Computed values

* wz-Al$_{0.75}$Sc$_{0.25}$N with a cation-site Gd concentration of 12.5%, stress-free, one quasi-random Al30Sc12Gd6N48 cell, uniform polarization reversal through the layered hexagonal structure: DFT-r2SCAN spontaneous polarization P$_{s}$ (half the switched charge along c) 105.5 μC cm⁻²
* surface reaction SiCH3* + H* → CH4* + Si* on the Si-terminated tetragonal MoSi2(112) surface: harmonic transition-state theory on r2SCAN+rVV10//rev-vdW-DF2 (remark: the same calculation in rev-vdW-DF2 missed its lab check on barriers; the surface itself rearranges) base-10 logarithm of the per-site forward rate constant in s⁻¹ at 200 °C and unit coverages -11.9, base-10 logarithm of the per-site forward rate constant in s⁻¹ at 300 °C and unit coverages -7.5, base-10 logarithm of the per-site forward rate constant in s⁻¹ at 400 °C and unit coverages -4.4, log10(k$_{rev}$/s⁻¹) at 300 °C, per site at unit coverages -4.7
* amorphous In-Ga-Zn oxide (In:Ga:Zn = 2:1:1), Zn atom (bonded to 5 O; 3.48 Å from the defect) at an O vacancy holding one H (charge -1; as H on metal; the missing O was bonded to 1 In, 1 Ga and 1 Zn; nearest metals Zn at 1.9 Å, In at 2.2 Å, Ga at 2.4 Å, Ga at 3.0 Å and Ga at 3.4 Å): DFT-r2SCAN (remark: not checked against measurements; a learned potential made the glass; metals trap two of the electrons, and in HSE06 such forms are almost never as stable as charge +1; includes a lasting rearrangement of the glass; without the cell's charged background, about 0.2 eV higher per unit of positive charge; with the core hole its sign may differ) Zn 1s XPS binding energy shift (initial-state approximation) referenced to the mean of all Zn sites in the defect-free film -0.23 eV, initial-state Zn 1s core-level binding energy shift relative to the same atom in the defect-free structure -0.25 eV
* hydroxylated monoclinic ZrO2(-111), with 4.5 bridging OH per nm², reaction C4H10O3P* + H2 → BuPO3H2 + H* at a full inhibitor layer of butylphosphonic acid (bound by BuPO3H2 + OH* → PC4H10O3* + H2O; 4.5 per nm²), 1.33 nm² cell: optB88-vdW//r2SCAN+rVV10 (remark: r2SCAN+rVV10 missed its lab check on layers' densities and losses; an unconfirmed saddle; the reference surface relaxed to a lower form; the saddle may be that of another motion) activation barrier from the adsorbed state 2.79 eV, apparent barrier (transition state vs. separated reactants) 2.69 eV
* bixbyite In$_{2}$O$_{3}$ (space group Ia$\bar{3}$), nitrogen dopant on an oxygen site next to a missing oxygen atom, charge +1, C1 symmetry: HSE06 at r2SCAN's lattice average distance between the defect N atom and 3 neighboring In atoms 2.125 Å
* bare Cu(111), pentakis(dimethylamido)tantalum adsorbed on a full inhibitor layer of butanethiol (bound by BuSH → C4H9S* + ½ H2; 6.1 per nm²), less one molecule per cell,, 1.48 nm² cell: r2SCAN+rVV10 (remark: not checked against measurements) molecular adsorption energy (negative if bound) -0.60 eV
* a-InGaZnO (In:Ga:Zn = 1:3:2), O atom (bonded to 2 Ga and 1 Zn; to 3 Ga and 1 Zn without the defect; 3.15 Å from the defect) at an O vacancy (charge 0; the missing O was bonded to 2 In, 1 Ga and 1 Zn; nearest metals In at 1.8 Å, In at 1.9 Å, Ga at 2.2 Å, Zn at 2.5 Å and Ga at 3.6 Å): HSE06 on r2SCAN geometries (remark: such values missed their lab check; a learned potential made the glass) NQCC C_Q for ¹⁷O -4.23 MHz
* a-SiN:H ([H] = 20 at.%, cell composition Si$_{44}$N$_{62}$H$_{26}$), reaction Si-H + H2 → Si-H + H2 of one molecule with one Si-H bond, at one 1.48 Å bond picked as typical, with the attacked Si bonded to 1 H and 3 N, and the leaving H to 1 Si: transition-state theory on r2SCAN+rVV10 (remark: not checked against measurements; the glass is a bond-switching model; other bonds change too; no tunnelling or back reaction) log10 prefactor (s⁻¹, incl. ZPE term, 900 °C) 11.8
* the gas-phase dissociation Ir(allyl)⁻ → Ir + allyl⁻: ωB97M-V//ωB97X-D3(BJ) (remark: not checked against measurements; unsure, as CCSD(T) disagrees; includes a large, rough spin-orbit shift) dissociation energy at 0 K 3.08 eV
* Si (space group Fd$\bar{3}$m), ordered alloy formed by replacing 1 out of every 16 Si atoms with C, neutral Si15C cell of symmetry F-43m, in shear on (111) along [11-2], other stresses relaxed: DFT-r2SCAN true shear stress at a shear strain of 21% 8.13 GPa, true shear stress at a shear strain of 24.5% 8.51 GPa, true shear stress at a shear strain of 28% 8.81 GPa, true shear stress at a shear strain of 31.5% 8.80 GPa, true shear stress at a shear strain of 35% 8.67 GPa
* Ba-atom interstitial in amorphous SiCN:H film material with hydrogen concentration of 39 at.%, charge 0, mean over cells: DFT-r2SCAN (remark: not checked against measurements; the glass is a bond-switching model) ΔE‡ for 10 Å migration from the lowest-energy site 2.42 eV
* gaseous HfF2(NH2), name: amidodifluorohafnium: PBE0-D3(BJ)//ωB97X-D3(BJ) (remark: not checked against measurements) first vertical ionization energy 7.48 eV, adiabatic ionization energy 7.19 eV, vertical electron affinity EA_v 0.68 eV, adiabatic electron affinity 0.68 eV, VDE of the anion 0.97 eV
* electron-impact fragmentation of Ga(CF$_{3}$)$_{3}$ gas into the anion Ga(CF$_{3}$)$_{2}$⁻ and the cation CF$_{3}$⁺: PBE0-D3(BJ)//ωB97X-D3(BJ) (remark: not checked against measurements) 0 K thermochemical threshold energy 9.21 eV
* ion-pair production in the gas phase (e + WO$_{2}$Cl → WO$_{2}$⁺ + Cl⁻ + e): PBE0-D3(BJ)//ωB97X-D3(BJ) (remark: not checked against measurements) 0 K thermochemical threshold energy 10.09 eV
* aluminum vacancy at the aluminum/lithium-terminated (110) face of Al$_{3}$Li in the L12 structure, top atoms shifted to the lowest form found in the cut's own cell: RPBE (remark: the same calculation in r2SCAN missed its lab check on pure metals' adatoms; this form of the face wouldn't be stable in equilibrium) diffusion barrier E$_{m}$ along [001] 0.79 eV
* gaseous Ga(vinyl)2, name: divinylgallium: ωB97M-V//ωB97X-D3(BJ) weight of Ga-centered 4p orbitals in the relaxed anion's excess-electron orbital 39 %, weight of Ga-centered 4s orbitals in the relaxed anion's excess-electron orbital 32 %, weight of C-centered 2p orbitals in the relaxed anion's excess-electron orbital 13 %, weight of H-centered 1s orbitals in the relaxed anion's excess-electron orbital 6 %, weight of C-centered 2s orbitals in the relaxed anion's excess-electron orbital 5 %, excess-electron orbital weight outside the occupied free-atom shells (relaxed anion) 5 %